Calculated properties

When Li on Si's site in β-Si3N4 (P63/m) (charge -3, no free-carrier scattering, 1e20 defects/cm³) is calculated with r2SCAN + T-matrix and Boltzmann transport (remark: this method missed its lab check on dopants that give free carriers; the defect's scattering is probably a little low; this method makes the pure crystal's conductivity far too high), the mean phonon-defect scattering rate at 2 THz (force-constant perturbation only) is 0.85 ns⁻¹, the mean phonon-defect scattering rate at 3 THz (force-constant perturbation only) is 13 ns⁻¹, the mean phonon-defect scattering rate at 4 THz (force-constant perturbation only) is 22 ns⁻¹, the mean phonon-defect scattering rate at 6 THz (force-constant perturbation only) is 230 ns⁻¹, the mean phonon-defect scattering rate at 8 THz (force-constant perturbation only) is 210 ns⁻¹ and the mean phonon-defect scattering rate at 12 THz (force-constant perturbation only) is 170 ns⁻¹.
When an Er dopant on a Ga site (Er_{Ga}) in GaAs (charge q = 0, n_def = 1×10²⁰ cm⁻³) is calculated with r2SCAN + T-matrix and Boltzmann transport (remark: this method missed its lab check), the mean phonon-defect scattering rate at 0.5 THz (force-constant perturbation only) is 0.12 ns⁻¹, the mean phonon-defect scattering rate at 1 THz (force-constant perturbation only) is 3.1 ns⁻¹, the mean phonon-defect scattering rate at 1.5 THz (force-constant perturbation only) is 71 ns⁻¹, the mean phonon-defect scattering rate at 2 THz (force-constant perturbation only) is 110 ns⁻¹, the mean phonon-defect scattering rate at 3 THz (force-constant perturbation only) is 43 ns⁻¹ and the mean phonon-defect scattering rate at 4 THz (force-constant perturbation only) is 3.7 ns⁻¹.
We ran HSE06 (partly with r2SCAN force constants) + T-matrix and Boltzmann transport on a Re dopant on an Al site (Re_{Al}) in corundum (Al2O3) (defect conc. 1E20/cm3, q = +1, 3 unpaired e⁻, excl. free-carrier scattering) (remark: the same calculation in r2SCAN missed its lab check on dopants that give free carriers; the defect's scattering is probably a little low; leaves out scattering by the defect's spin or reorientation) and found that its mean phonon-defect scattering rate at 2 THz (force-constant perturbation only) is 0.33 ns⁻¹, its mean phonon-defect scattering rate at 3 THz (force-constant perturbation only) is 1.8 ns⁻¹, its mean phonon-defect scattering rate at 4 THz (force-constant perturbation only) is 5.7 ns⁻¹, its mean phonon-defect scattering rate at 6 THz (force-constant perturbation only) is 26 ns⁻¹, its mean phonon-defect scattering rate at 8 THz (force-constant perturbation only) is 49 ns⁻¹ and its mean phonon-defect scattering rate at 12 THz (force-constant perturbation only) is 110 ns⁻¹.
We ran r2SCAN + T-matrix and Boltzmann transport on a Li dopant on a Mg site (Li_{Mg}) in MgO (charge state -1, free-carrier scattering neglected, defect concentration 1 × 10²⁰ cm⁻³) (remark: this method missed its lab check on dopants that give free carriers; the defect's scattering is probably a little low) and found that its mean phonon-defect scattering rate at 2 THz (force-constant perturbation only) is 0.074 ns⁻¹, its mean phonon-defect scattering rate at 3 THz (force-constant perturbation only) is 0.65 ns⁻¹, its mean phonon-defect scattering rate at 4 THz (force-constant perturbation only) is 6.7 ns⁻¹, its mean phonon-defect scattering rate at 6 THz (force-constant perturbation only) is 87 ns⁻¹, its mean phonon-defect scattering rate at 8 THz (force-constant perturbation only) is 47 ns⁻¹ and its mean phonon-defect scattering rate at 12 THz (force-constant perturbation only) is 94 ns⁻¹.
We ran HSE06 (partly with r2SCAN force constants) + T-matrix and Boltzmann transport on Fe at an interstitial site (Fe_{i}) in Ge (defect conc. 1E20/cm3, q = +1, 3 unpaired e⁻, excl. free-carrier scattering) (remark: the same calculation in r2SCAN missed its lab check on dopants that give free carriers; leaves out scattering by the defect's spin or reorientation; rough, as its electronic state depends on the k-points; rough, as an atom is too loosely held to be harmonic) and found that its mean phonon-defect scattering rate at 0.5 THz (force-constant perturbation only) is 0.043 ns⁻¹, its mean phonon-defect scattering rate at 1 THz (force-constant perturbation only) is 1.4 ns⁻¹, its mean phonon-defect scattering rate at 1.5 THz (force-constant perturbation only) is 100 ns⁻¹, its mean phonon-defect scattering rate at 2 THz (force-constant perturbation only) is 45 ns⁻¹, its mean phonon-defect scattering rate at 3 THz (force-constant perturbation only) is 27 ns⁻¹ and its mean phonon-defect scattering rate at 4 THz (force-constant perturbation only) is 30 ns⁻¹.
We ran r2SCAN + T-matrix and Boltzmann transport on a Pt substitutional (Pt_{Si}) in Si (charge q = 0, n_def = 1×10²⁰ cm⁻³) (remark: this method missed its lab check; rough, as its electronic state depends on the k-points; rough, as an atom is too loosely held to be harmonic) and found that its mean phonon-defect scattering rate at 1 THz (force-constant perturbation only) is 1100 ns⁻¹, its mean phonon-defect scattering rate at 1.5 THz (force-constant perturbation only) is 110 ns⁻¹, its mean phonon-defect scattering rate at 2 THz (force-constant perturbation only) is 66 ns⁻¹, its mean phonon-defect scattering rate at 3 THz (force-constant perturbation only) is 50 ns⁻¹, its mean phonon-defect scattering rate at 4 THz (force-constant perturbation only) is 83 ns⁻¹ and its mean phonon-defect scattering rate at 6 THz (force-constant perturbation only) is 95 ns⁻¹.
When As on P's site in zinc-blende GaP (F-43m) (neutral, 1e20 defects/cm³) is calculated with HSE06 (partly with r2SCAN force constants) + T-matrix and Boltzmann transport (remark: the same calculation in r2SCAN missed its lab check), the mean phonon-defect scattering rate at 0.5 THz (force-constant perturbation only) is 9.6e-05 ns⁻¹, the mean phonon-defect scattering rate at 1 THz (force-constant perturbation only) is 0.0018 ns⁻¹, the mean phonon-defect scattering rate at 1.5 THz (force-constant perturbation only) is 0.014 ns⁻¹, the mean phonon-defect scattering rate at 2 THz (force-constant perturbation only) is 0.077 ns⁻¹ and the mean phonon-defect scattering rate at 3 THz (force-constant perturbation only) is 2.7 ns⁻¹.
When a Ni dopant on a Si site (Ni_{Si}) in 3C-SiC (F-43m, no. 216) (defect conc. 1E20/cm3, q = -1, 3 unpaired e⁻, excl. free-carrier scattering) is calculated with PBEsol (partly with r2SCAN force constants) + T-matrix and Boltzmann transport (remark: the same calculation in r2SCAN missed its lab check on dopants that give free carriers; the defect's scattering is probably a little low; leaves out scattering by the defect's spin or reorientation; from a small supercell, whose images affect the defect strongly), the mean phonon-defect scattering rate at 2 THz (force-constant perturbation only) is 0.053 ns⁻¹, the mean phonon-defect scattering rate at 3 THz (force-constant perturbation only) is 0.29 ns⁻¹, the mean phonon-defect scattering rate at 4 THz (force-constant perturbation only) is 1.0 ns⁻¹, the mean phonon-defect scattering rate at 6 THz (force-constant perturbation only) is 10 ns⁻¹, the mean phonon-defect scattering rate at 8 THz (force-constant perturbation only) is 99 ns⁻¹ and the mean phonon-defect scattering rate at 12 THz (force-constant perturbation only) is 79 ns⁻¹.
When interstitial Ni in zinc-blende AlAs (F-43m) (neutral, 1e20 defects/cm³) is calculated with r2SCAN + T-matrix and Boltzmann transport (remark: this method missed its lab check), the mean phonon-defect scattering rate at 0.5 THz (force-constant perturbation only) is 0.0057 ns⁻¹, the mean phonon-defect scattering rate at 1 THz (force-constant perturbation only) is 0.12 ns⁻¹, the mean phonon-defect scattering rate at 1.5 THz (force-constant perturbation only) is 0.95 ns⁻¹, the mean phonon-defect scattering rate at 2 THz (force-constant perturbation only) is 7.9 ns⁻¹, the mean phonon-defect scattering rate at 3 THz (force-constant perturbation only) is 56 ns⁻¹ and the mean phonon-defect scattering rate at 4 THz (force-constant perturbation only) is 43 ns⁻¹.
When La on B's site in zinc-blende BP (F-43m) (neutral, La relaxed off the site, 1e20 defects/cm³) is calculated with r2SCAN + T-matrix and Boltzmann transport (remark: this method missed its lab check; rough, as an atom is too loosely held to be harmonic), the mean phonon-defect scattering rate at 1.5 THz (force-constant perturbation only) is 2.1 ns⁻¹, the mean phonon-defect scattering rate at 2 THz (force-constant perturbation only) is 190 ns⁻¹, the mean phonon-defect scattering rate at 3 THz (force-constant perturbation only) is 200 ns⁻¹, the mean phonon-defect scattering rate at 4 THz (force-constant perturbation only) is 20 ns⁻¹, the mean phonon-defect scattering rate at 6 THz (force-constant perturbation only) is 140 ns⁻¹ and the mean phonon-defect scattering rate at 8 THz (force-constant perturbation only) is 150 ns⁻¹.
We ran HSE06 (partly with r2SCAN force constants) + T-matrix and Boltzmann transport on Si on Ga's site in beta-Ga2O3 (C2/m) (tetrahedral Ga site, charge +1, no free-carrier scattering, 1e20 defects/cm³) (remark: the same calculation in r2SCAN missed its lab check on dopants that give free carriers; the defect's scattering is probably a little low; the longest shear waves are probably too slow) and found that its mean phonon-defect scattering rate at 1 THz (force-constant perturbation only) is 0.21 ns⁻¹.
When a Zr dopant on a B site (Zr_{B}) in cubic BAs (1×10²⁰ cm⁻³ defects in the +1 charge state, Zr displaced from the lattice site on relaxation, without phonon–carrier scattering) is calculated with HSE06 (partly with r2SCAN force constants) + T-matrix and Boltzmann transport (remark: the same calculation in r2SCAN missed its lab check on dopants that give free carriers; from a small supercell, whose images affect the defect strongly), the mean phonon-defect scattering rate at 1.5 THz (force-constant perturbation only) is 0.71 ns⁻¹, the mean phonon-defect scattering rate at 2 THz (force-constant perturbation only) is 2.5 ns⁻¹, the mean phonon-defect scattering rate at 3 THz (force-constant perturbation only) is 20 ns⁻¹, the mean phonon-defect scattering rate at 4 THz (force-constant perturbation only) is 160 ns⁻¹, the mean phonon-defect scattering rate at 6 THz (force-constant perturbation only) is 93 ns⁻¹ and the mean phonon-defect scattering rate at 8 THz (force-constant perturbation only) is 89 ns⁻¹.
We ran PBEsol (partly with r2SCAN force constants) + T-matrix and Boltzmann transport on a Cu dopant on an In site (Cu_{In}) in InP (charge state -2, free-carrier scattering neglected, defect concentration 1 × 10²⁰ cm⁻³) (remark: the same calculation in r2SCAN missed its lab check on dopants that give free carriers; the defect's scattering is probably a little low; the change in the bonds probably reaches beyond the atoms calculated) and found that its mean phonon-defect scattering rate at 0.5 THz (force-constant perturbation only) is 0.013 ns⁻¹, its mean phonon-defect scattering rate at 1 THz (force-constant perturbation only) is 0.46 ns⁻¹, its mean phonon-defect scattering rate at 1.5 THz (force-constant perturbation only) is 5.3 ns⁻¹, its mean phonon-defect scattering rate at 2 THz (force-constant perturbation only) is 32 ns⁻¹ and its mean phonon-defect scattering rate at 3 THz (force-constant perturbation only) is 2.9 ns⁻¹.
When a Ga dopant on an In site (Ga_{In}) in c-In2O3 (In(S6) site, q = +2, without phonon-carrier scattering, n_def = 1e20 cm⁻³) is calculated with PBEsol (partly with r2SCAN force constants) + T-matrix and Boltzmann transport (remark: the same calculation in r2SCAN missed its lab check on dopants that give free carriers; the defect's scattering is probably a little low; rough, as an atom is too loosely held to be harmonic), the mean phonon-defect scattering rate at 0.5 THz (force-constant perturbation only) is 0.22 ns⁻¹, the mean phonon-defect scattering rate at 1 THz (force-constant perturbation only) is 4.2 ns⁻¹, the mean phonon-defect scattering rate at 1.5 THz (force-constant perturbation only) is 33 ns⁻¹, the mean phonon-defect scattering rate at 2 THz (force-constant perturbation only) is 100 ns⁻¹, the mean phonon-defect scattering rate at 3 THz (force-constant perturbation only) is 130 ns⁻¹ and the mean phonon-defect scattering rate at 4 THz (force-constant perturbation only) is 100 ns⁻¹.
When interstitial Fe in C (Fd-3m) (charge -1, 1 unpaired electron, no free-carrier scattering, 1e20 defects/cm³) is calculated with PBEsol (partly with r2SCAN force constants) + T-matrix and Boltzmann transport (remark: the same calculation in r2SCAN missed its lab check on dopants that give free carriers; leaves out scattering by the defect's spin or reorientation; rough, as its spin state depends on the k-points; sensitive to a small gap between the defect's levels), the mean phonon-defect scattering rate at 4 THz (force-constant perturbation only) is 12 ns⁻¹, the mean phonon-defect scattering rate at 6 THz (force-constant perturbation only) is 250 ns⁻¹, the mean phonon-defect scattering rate at 8 THz (force-constant perturbation only) is 260 ns⁻¹, the mean phonon-defect scattering rate at 12 THz (force-constant perturbation only) is 190 ns⁻¹, the mean phonon-defect scattering rate at 16 THz (force-constant perturbation only) is 260 ns⁻¹ and the mean phonon-defect scattering rate at 24 THz (force-constant perturbation only) is 200 ns⁻¹.
When W at an interstitial site (W_{i}) in zinc blende GeSi (modeled as ordered, uncharged defects at 1E20/cm³) is calculated with PBEsol (partly with r2SCAN force constants) + T-matrix and Boltzmann transport (remark: the same calculation in r2SCAN missed its lab check; from a small supercell, whose images affect the defect strongly; the real, disordered material conducts heat much less well; the force constants are rough), the mean phonon-defect scattering rate at 0.5 THz (force-constant perturbation only) is 0.010 ns⁻¹, the mean phonon-defect scattering rate at 1 THz (force-constant perturbation only) is 0.23 ns⁻¹, the mean phonon-defect scattering rate at 1.5 THz (force-constant perturbation only) is 2.8 ns⁻¹, the mean phonon-defect scattering rate at 2 THz (force-constant perturbation only) is 92 ns⁻¹, the mean phonon-defect scattering rate at 3 THz (force-constant perturbation only) is 110 ns⁻¹ and the mean phonon-defect scattering rate at 4 THz (force-constant perturbation only) is 120 ns⁻¹.
When H at an interstitial site (H_{i}) in AlSb (charge state -1, free-carrier scattering neglected, defect concentration 1 × 10²⁰ cm⁻³) is calculated with r2SCAN + T-matrix and Boltzmann transport (remark: this method missed its lab check on dopants that give free carriers; the defect's scattering is probably a little low), the mean phonon-defect scattering rate at 0.5 THz (force-constant perturbation only) is 0.046 ns⁻¹, the mean phonon-defect scattering rate at 1 THz (force-constant perturbation only) is 0.91 ns⁻¹, the mean phonon-defect scattering rate at 1.5 THz (force-constant perturbation only) is 18 ns⁻¹, the mean phonon-defect scattering rate at 2 THz (force-constant perturbation only) is 51 ns⁻¹ and the mean phonon-defect scattering rate at 3 THz (force-constant perturbation only) is 55 ns⁻¹.
When an As dopant on a Zn site (As_{Zn}) in ZnO (charge state +1, free-carrier scattering neglected, defect concentration 1 × 10²⁰ cm⁻³) is calculated with PBEsol (partly with r2SCAN force constants) + T-matrix and Boltzmann transport (remark: the same calculation in r2SCAN missed its lab check on dopants that give free carriers; the defect's scattering is probably a little low; rough, as an atom is too loosely held to be harmonic; rough, as it relaxed to another structure than r2SCAN's; that move may be an artifact of one k-point), the mean phonon-defect scattering rate at 1.5 THz (force-constant perturbation only) is 92 ns⁻¹, the mean phonon-defect scattering rate at 2 THz (force-constant perturbation only) is 50 ns⁻¹, the mean phonon-defect scattering rate at 3 THz (force-constant perturbation only) is 54 ns⁻¹ and the mean phonon-defect scattering rate at 4 THz (force-constant perturbation only) is 50 ns⁻¹.
When a P dopant on an Al site (P_{Al}) in AlN (charge q = 0, n_def = 1×10²⁰ cm⁻³) is calculated with HSE06 (partly with r2SCAN force constants) + T-matrix and Boltzmann transport (remark: the same calculation in r2SCAN missed its lab check), the mean phonon-defect scattering rate at 2 THz (force-constant perturbation only) is 2.7 ns⁻¹, the mean phonon-defect scattering rate at 3 THz (force-constant perturbation only) is 27 ns⁻¹, the mean phonon-defect scattering rate at 4 THz (force-constant perturbation only) is 210 ns⁻¹, the mean phonon-defect scattering rate at 6 THz (force-constant perturbation only) is 110 ns⁻¹, the mean phonon-defect scattering rate at 8 THz (force-constant perturbation only) is 120 ns⁻¹ and the mean phonon-defect scattering rate at 12 THz (force-constant perturbation only) is 120 ns⁻¹.
When a P dopant on a Sb site (P_{Sb}) in GaSb (charge q = 0, n_def = 1×10²⁰ cm⁻³) is calculated with r2SCAN + T-matrix and Boltzmann transport (remark: this method missed its lab check), the mean phonon-defect scattering rate at 0.5 THz (force-constant perturbation only) is 0.0065 ns⁻¹, the mean phonon-defect scattering rate at 1 THz (force-constant perturbation only) is 0.19 ns⁻¹, the mean phonon-defect scattering rate at 1.5 THz (force-constant perturbation only) is 4.8 ns⁻¹, the mean phonon-defect scattering rate at 2 THz (force-constant perturbation only) is 27 ns⁻¹ and the mean phonon-defect scattering rate at 3 THz (force-constant perturbation only) is 0.80 ns⁻¹.
We ran PBEsol (partly with r2SCAN force constants) + T-matrix and Boltzmann transport on As on Ge's site in rutile GeO2 (P42/mnm) (charge +1, no free-carrier scattering, 1e20 defects/cm³) (remark: the same calculation in r2SCAN missed its lab check on dopants that give free carriers; the defect's scattering is probably a little low; the change in the bonds probably reaches beyond the atoms calculated) and found that its mean phonon-defect scattering rate at 1.5 THz (force-constant perturbation only) is 0.044 ns⁻¹, its mean phonon-defect scattering rate at 2 THz (force-constant perturbation only) is 0.15 ns⁻¹, its mean phonon-defect scattering rate at 3 THz (force-constant perturbation only) is 0.96 ns⁻¹, its mean phonon-defect scattering rate at 4 THz (force-constant perturbation only) is 4.7 ns⁻¹, its mean phonon-defect scattering rate at 6 THz (force-constant perturbation only) is 20 ns⁻¹ and its mean phonon-defect scattering rate at 8 THz (force-constant perturbation only) is 18 ns⁻¹.
When a C dopant on an In site (C_{In}) in InAs (charge state +1, free-carrier scattering neglected, defect concentration 1 × 10²⁰ cm⁻³) is calculated with r2SCAN + T-matrix and Boltzmann transport (remark: this method missed its lab check on dopants that give free carriers; the defect's scattering is probably a little low; the host's gap nearly or wholly closes in this functional), the mean phonon-defect scattering rate at 0.5 THz (force-constant perturbation only) is 0.045 ns⁻¹, the mean phonon-defect scattering rate at 1 THz (force-constant perturbation only) is 2.7 ns⁻¹, the mean phonon-defect scattering rate at 1.5 THz (force-constant perturbation only) is 42 ns⁻¹ and the mean phonon-defect scattering rate at 2 THz (force-constant perturbation only) is 78 ns⁻¹.
We ran HSE06 (partly with r2SCAN force constants) + T-matrix and Boltzmann transport on Cu on B's site in BN (F-43m) (charge -2, no free-carrier scattering, 1e20 defects/cm³) (remark: the same calculation in r2SCAN missed its lab check on dopants that give free carriers; the defect's scattering is probably a little low; from a small supercell, whose images affect the defect strongly) and found that its mean phonon-defect scattering rate at 3 THz (force-constant perturbation only) is 0.092 ns⁻¹, its mean phonon-defect scattering rate at 4 THz (force-constant perturbation only) is 0.30 ns⁻¹, its mean phonon-defect scattering rate at 6 THz (force-constant perturbation only) is 1.7 ns⁻¹, its mean phonon-defect scattering rate at 8 THz (force-constant perturbation only) is 7.5 ns⁻¹, its mean phonon-defect scattering rate at 12 THz (force-constant perturbation only) is 160 ns⁻¹ and its mean phonon-defect scattering rate at 16 THz (force-constant perturbation only) is 150 ns⁻¹.
We ran HSE06 (partly with r2SCAN force constants) + T-matrix and Boltzmann transport on a Si dopant on a Hf site (Si_{Hf}) in monoclinic HfO2 (P21/c, no. 14) (neutral charge state, relaxed off-site Si, defect density 1e20 cm^-3) (remark: the same calculation in r2SCAN missed its lab check; the host's anharmonic force constants fit less well than usual) and found that its mean phonon-defect scattering rate at 1.5 THz (force-constant perturbation only) is 14 ns⁻¹, its mean phonon-defect scattering rate at 2 THz (force-constant perturbation only) is 86 ns⁻¹, its mean phonon-defect scattering rate at 3 THz (force-constant perturbation only) is 95 ns⁻¹, its mean phonon-defect scattering rate at 4 THz (force-constant perturbation only) is 97 ns⁻¹, its mean phonon-defect scattering rate at 6 THz (force-constant perturbation only) is 110 ns⁻¹ and its mean phonon-defect scattering rate at 8 THz (force-constant perturbation only) is 150 ns⁻¹.
We ran HSE06 (partly with r2SCAN force constants) + T-matrix and Boltzmann transport on a Sb dopant on a Sn site (Sb_{Sn}) in rutile SnO2 (P42/mnm, no. 136) (charge state +1, free-carrier scattering neglected, defect concentration 1 × 10²⁰ cm⁻³) (remark: the same calculation in r2SCAN missed its lab check on dopants that give free carriers; the defect's scattering is probably a little low) and found that its mean phonon-defect scattering rate at 1.5 THz (force-constant perturbation only) is 0.061 ns⁻¹, its mean phonon-defect scattering rate at 2 THz (force-constant perturbation only) is 0.23 ns⁻¹, its mean phonon-defect scattering rate at 3 THz (force-constant perturbation only) is 2.8 ns⁻¹, its mean phonon-defect scattering rate at 4 THz (force-constant perturbation only) is 8.5 ns⁻¹, its mean phonon-defect scattering rate at 6 THz (force-constant perturbation only) is 22 ns⁻¹ and its mean phonon-defect scattering rate at 8 THz (force-constant perturbation only) is 51 ns⁻¹.
We ran HSE06 (partly with r2SCAN force constants) + T-matrix and Boltzmann transport on Fe at an interstitial site (Fe_{i}) in ZnInGaO4 (R3m, no. 160) (modeled as ordered, net defect charge +3 e, 2S = 5, defects at 1 × 10²⁶ m⁻³, scattering by free carriers omitted) (remark: the same calculation in r2SCAN missed its lab check on dopants that give free carriers; the defect's scattering is probably a little low; leaves out scattering by the defect's spin or reorientation; the real, disordered material conducts heat much less well) and found that its mean phonon-defect scattering rate at 0.5 THz (force-constant perturbation only) is 0.061 ns⁻¹, its mean phonon-defect scattering rate at 1 THz (force-constant perturbation only) is 1.1 ns⁻¹, its mean phonon-defect scattering rate at 1.5 THz (force-constant perturbation only) is 8.6 ns⁻¹, its mean phonon-defect scattering rate at 2 THz (force-constant perturbation only) is 160 ns⁻¹, its mean phonon-defect scattering rate at 3 THz (force-constant perturbation only) is 130 ns⁻¹ and its mean phonon-defect scattering rate at 4 THz (force-constant perturbation only) is 170 ns⁻¹.